Calculations on the tantalum niobium tungsten carbide TaNbWC2 (space group P2/m) with DFT-PBEsol yield a bulk modulus K of 302 GPa.
With DFT-r2SCAN, we obtain for Cd2HgS2Te (space group Imm2) an electron effective mass m* of 0.08 m₀.
With BEEF-vdW, we obtain for intermetallic Mg2Pd (space group I4/mcm) a volume of 19.5 Å^3/atom.
With RPA@r2SCAN, we obtain for NbRb2O3F (space group I4mm) an E_form of -2.73 eV/atom.